Simulation summary

## Mo3CrCo2B4 (#5)
DFT (r2SCAN) results
largest atom-resolved magnetic moment: 1.37 Bohr magnetons
magnetisation μ0M: 0.08 T
absolute value of the spin polarization at EF: 1 %
min(E_non-FM) − EFM: 25 meV per magnetic atom

## GaHfS3 (P3m1)
r2SCAN+rVV10 results
cell volume per atom: 22 Å³/atom

## LaB3O6 (R3)
hybrid DFT (HSE06) results
calculated smallest direct gap: 7.34 eV
ρ_calc: 5.11 g/cm^3
decomposition energy (negative if stable): 30 meV/atom
measured: LaB3O6 (C2/c): density 4.219 g/cm³ (single crystal, calculated from X-ray cell)

## KNaCoN (#47), transition: Néel
PBE+U linear response, Monte Carlo results
AFM transition temperature T_N from linear-response Jij: 300 K

## NaNbF6 (#225)
hybrid DFT (HSE06) results
formation energy per atom: -3.3 eV per atom

## CdIn2Se4 (I-42m)
an optimally tuned hybrid with spin-orbit coupling results
calculated Eg: 1.9 eV
measured: CdIn2Se4 (α, P-42m): band gap 1.61 eV (83 K, indirect, photoconductivity)

## Ta2WRh (Fm-3m)
DFT (r2SCAN) results
formation energy per atom: -0.3 eV per atom

## KCu3Co4O12 (#204)
DFT (r2SCAN) results
net spin moment: 0.1 μ_B/atom

## Eu2CdPb (#225)
DFT (r2SCAN) results
ρ_calc: 8.37 g/cm^3
decomposition energy (negative if stable): -24 meV/atom
cohesive energy per atom: 2.67 eV per atom
D(EF): 0.40 per eV per atom

## GdCo2Be2 (#139)
DFT (r2SCAN) results
formation energy per atom: 0.0 eV per atom

## Lu2CdTiO6 (#146)
DFT (r2SCAN) results
ρ_calc: 7.88 g/cm^3
decomposition energy (negative if stable): 40 meV/atom
cohesive energy per atom: 6.29 eV per atom

## TlBiSe2 (#166)
r2SCAN+rVV10 results
layer exfoliation energy: 20.7 meV/Å²